With r2SCAN+rVV10//rev-vdW-DF2, we obtain for gaseous CuC3F5O2 in the saturated vapor over solid Cu4(C3F5O2)4 (C3F5O2 has SMILES O=C([O-])C(F)(F)C(F)(F)F) (molecular crystal, space group P-1, 2 formula units per primitive cell, an ordered model of a disordered crystal) (remark: the same calculation in rev-vdW-DF2 missed its lab check on differences between like compounds; melting and decomposition are ignored; the crystal's bond lengths may be wrong, to judge by measurements; a very soft mode may overstate the entropy and pressure) a y<sub>i</sub> at T<sub>sat</sub>(1 Torr) of 3.8e-11.

With r2SCAN-D4//rev-vdW-DF2, we obtain for gaseous AlC4H13N2 in the saturated vapor over solid Al2(C2H7N2)2(Me)4 (C2H7N2 has SMILES CN(C)[NH-]) (molecular crystal, space group P-1, 1 formula unit per primitive cell, hypothetical packing copied from the Ga analogue) (remark: the same calculation in rev-vdW-DF2 missed its lab check on differences between like compounds; melting and decomposition are ignored; this method overstates metal-organics' vapor pressures, on average over tenfold; a very soft mode may overstate the entropy and pressure) a y<sub>i</sub> at T<sub>sat</sub>(1 Torr) of 4.7e-11.